Calculated properties

| Compound | Symmetry | System | Functional | Remark | Defect formation energy [eV] |
|---|---|---|---|---|---|
| orthorhombic BeB2C2 | Pmmn, #59 | neutral boron on the carbon site (site 1 of 3), pure-element reservoirs, 40-atom supercell | PBEsol | - | 2.4 |
| V2CSi | P63/mmc | neutral C-on-Si antisite, 32-atom cell, from the pure elements | HSE06 | doubtful: it includes the strain energy of another functional's geometry | 3.3 |
| monoclinic In7As3Sb4 | Cm, #8 | neutral vacant indium site (site 6 of 7), pure-element reservoirs, 42-atom supercell | MACE-MPA-0 (machine-learned potential) | - | 1.1 |
| hafnium pentatelluride | - | neutral vacant tellurium site (site 3 of 5) in a sheet, 30-site supercell, μ_Hf at the Hf-rich limit | PET-OMAD-S (machine-learned potential) | - | 0.8 |